Calculated properties

We ran PBEsol+D3(BJ) on 2H-CuGaO2 (space group P63/mmc) (-1.5% biaxial strain in the (0001) plane) and found that its lowest Γ-point phonon frequency excluding acoustic modes (imaginary reported as negative) is 47.02 cm-1.
We ran DFT-PBE on ZnTeO$_{4}$ (space group F$\bar{4}$3m) and found that its lowest Γ-point phonon frequency excluding acoustic modes (imaginary reported as negative) is -137.8 cm-1.
When KLiAu$_{2}$S$_{2}$ (space group Amm2) (-0.8% biaxial strain in the (001) plane) is calculated with DFT-PBE, the lowest Γ-point phonon frequency excluding acoustic modes (imaginary reported as negative) is -170.2 cm-1.
When 2H-WSe$_{2}$ (at 2 GPa) is calculated with GFN1-xTB (tight binding), the lowest Γ-point phonon frequency excluding acoustic modes (imaginary reported as negative) is 28.76 cm-1.
We ran PET-OMat-S (machine-learned potential) on Ni$_{4}$Al$_{2}$BiSb (space group Pm) and found that its lowest Γ-point phonon frequency excluding acoustic modes (imaginary reported as negative) is 96.16 cm-1.
When MgZnO2 (space group P3m1) (+3% biaxial strain in the (0001) plane) is calculated with DFT-PBE, the lowest Γ-point phonon frequency excluding acoustic modes (imaginary reported as negative) is 142.5 cm-1, the mean high-frequency relative permittivity is 3.865 and the mean long-wavelength refractive index is 1.966.
When cubic SrTiO$_{3}$ (-1.6% uniaxial strain along [111]) is calculated with DFT-PBEsol (remark: doubtful), the lowest Γ-point phonon frequency excluding acoustic modes (imaginary reported as negative) is -57.97 cm-1.
When SnSi3 (space group P3m1) (on the lattice of GeSi3) is calculated with GFN1-xTB (tight binding), the lowest Γ-point phonon frequency excluding acoustic modes (imaginary reported as negative) is 18.54 cm-1.
When marcasite-type FeSe$_{2}$ (space group Pnnm) (+3% uniaxial strain along [001], other dimensions held) is calculated with DFT-PBE (remark: doubtful), the lowest Γ-point phonon frequency excluding acoustic modes (imaginary reported as negative) is 143.3 cm-1.
When PdCoGe$_{2}$ (space group Pmn2$_{1}$) is calculated with MACE-MPA-0 (machine-learned potential), the lowest Γ-point phonon frequency excluding acoustic modes (imaginary reported as negative) is 79.75 cm-1.
When KLuS2 (space group R-3m) is calculated with MACE-MPA-0 (machine-learned potential), the lowest Γ-point phonon frequency excluding acoustic modes (imaginary reported as negative) is 93.16 cm-1.
When PtNi$_{3}$HfSi (space group P3m1) is calculated with SevenNet-l3i5 (machine-learned potential), the lowest Γ-point phonon frequency excluding acoustic modes (imaginary reported as negative) is -54.63 cm-1.
We ran DFT-PBE on Zn$_{5}$C$_{2}$Te (space group P$\bar{6}$2m) (-2% biaxial strain in the (0001) plane) and found that its lowest Γ-point phonon frequency excluding acoustic modes (imaginary reported as negative) is 44.22 cm-1.
When Mn$_{2}$FeCo (space group Pmm2) is calculated with DFT-PBE (remark: doubtful), the lowest Γ-point phonon frequency excluding acoustic modes (imaginary reported as negative) is 160.9 cm-1.
When Ge$_{5}$C$_{3}$ (space group P$\bar{4}$3m) (on the lattice of Si5C3) is calculated with DFT-PBE, the lowest Γ-point phonon frequency excluding acoustic modes (imaginary reported as negative) is 126.4 cm-1.
We ran DFT-r2SCAN on PdRu$_{3}$ (space group Pm$\bar{3}$m) and found that its lowest Γ-point phonon frequency excluding acoustic modes (imaginary reported as negative) is 130.5 cm-1.